DFT results

[RPBE] Ag2 Cu1 Li1 Lu4 S8 in Cm: volume = 23 Å³ per atom
[RPBE] B2 SiRu (110) surface, thickness t = 4.1 Å (remark: doubtful: it includes the strain energy of another functional's geometry): surface energy = 1.5 J/m²
[HSE06 hybrid DFT] Cu3 Na1 Se4 Ti1 in P-43m: theoretical band gap = 2.4 eV
[PET-OMat-S (machine-learned potential)] AlGa3N4 in P-43m: energy of formation = -0.7 eV per atom
[PBE+D3] Al5BN6 in R3, Ge substituting for B, 1 in 4: net spin moment of the cell = 0.999 μB, largest spin moment on one atom = 0.231 μB
[r2SCAN meta-GGA] rock-salt AgCl (001) surface in Fm-3m, thickness t = 5.4 Å: electron affinity = 4.1 eV [experiment: AgCl (Fm-3m): electron affinity 3 eV]
[PET-OMAD-S (machine-learned potential)] C4 Ge5 Si1 in Cm: shear modulus (Hill average) = 60.47 GPa, Young's modulus (Hill average) = 155.0 GPa, highest zone-centre vibration of the computed cell = 1010 cm⁻¹
[DFT-LDA] 2H-MoTe2 in P63/mmc, sheet, 3 layers: ionization potential = 4.9 eV [experiment: MoTe2 (P63/mmc): ionisation energy 4.9 eV ((0001) face, photoemission)]
[MACE-MPA-0 (machine-learned potential)] ZrMoN2 in P-6m2, (11-20) surface, 6.0 Å film: surface energy = 1.3 J/m²
[SevenNet-l3i5 (machine-learned potential)] ZrTa2C3 in Immm: volume = 12 Å³ per atom
[GGA-PBEsol] Cd3 In1 in Pm-3m: volume = 22 Å³ per atom
[r2SCAN meta-GGA] Hg1 Mg4 S5 in Cm, bromine-for-sulfur substitution (BrS) (site 2 of 5), 1 of 15 replaced (remark: doubtful: the moment doesn't fit the electron count, so bands are partly filled on this k-mesh): net spin moment of the cell = 0.556 μB, largest spin moment on one atom = 0.058 μB